Computed values

the reaction Ti(HBr)(NH2)Br2* → Ti(NH2)Br2* + HBr* on N/Ti-terminated TiN(100); r2SCAN+rVV10//rev-vdW-DF2 (remark: the same calculation in rev-vdW-DF2 missed its lab check; freeing the products takes more than this barrier; only an estimate, as no saddle converged; a reactant or product has no intact minimum); activation barrier from the adsorbed reactant: 0.27 eV